DFT-PBE run on Ge2N2O (space group Cmc21), (010) surface, 8.8 Å film finished: average nearest-neighbor distance = 1.786 Å, extent of the slab's atomic coordinates along the surface normal = 7.380 Å, minimum distance between any two atoms = 1.733 Å